Computed values

formula, case, functional, remark, result
p(2×2) asymmetric-dimer reconstruction of clean Ge(100), "surface Ge atom (bonded to 3 Ge, and to Hf of the adsorbate; 0.3 Å below the adsorbate-free surface's top heavy atom) beside intact adsorbed HfCl4, adsorption density 0.78 nm⁻²", r²SCAN ΔSCF on r²SCAN+rVV10 geometries, "its lab check passed, but had no case like this; a 3p hole stands in for the 3d one", binding energy E_b of the germanium 3d5/2 level with respect to the vacuum level of the surface without adsorbates (calibrated to one measured line) 33.49 eV; Ge 3d5/2 core-level shift with respect to the substrate line -0.31 eV; Ge 3d5/2 initial-state shift vs. the substrate line -0.30 eV; ΔBE_final(Ge 3d5/2) vs. substrate peak -0.01 eV
H atom loss from gas-phase InH2(OH)⁻ to give InH(OH)⁻, -, ωB97M-V//ωB97X-D3(BJ), not checked against measurements, energy of dissociation at 0 K 1.81 eV